First-principles data

| Crystal | Symmetry | Method | Computed VBM–CBM gap [eV] |
|---|---|---|---|
| Ti$_{3}$InO | #221 | DFT-r2SCAN | 0.00 |